Simulation summary

SnO₂(110)–TiN(001) interface | r²SCAN+rVV10 (remark: this method failed its lab check) | ideal work of separation: 1.94 J/m^2 | work of adhesion (limited to the metal's work of cohesion): 1.94 J/m^2 | wetting angle θ: 85 deg
Pnma PrScO₃(100) on top of Fd-3m ZnAl₂O₄(110) | r²SCAN+rVV10 | ideal work of separation: 2.98 J/m^2 | shortest interatomic distance across the interface: 1.79 Å | interfacial dipole energy: -1.46 eV